Computed values

Crystal; Space group; Functional; Result
Li2BaCaAs2; P-3m1, No. 164; HSE06 hybrid DFT; "calculated lowest direct bandgap 1.59 eV; calculated band gap including spin-orbit coupling 1.18 eV"
magnesium orthotellurate; R-3, No. 148; GW (G₀W₀@r2SCAN); "calculated lowest direct bandgap 6.59 eV; QP renormalization factor Z_VBM 0.79; renormalisation factor Z at the conduction-band minimum 0.84; calculated band gap including spin-orbit coupling 6.35 eV; calculated Eg^dir (with SOC) 6.59 eV"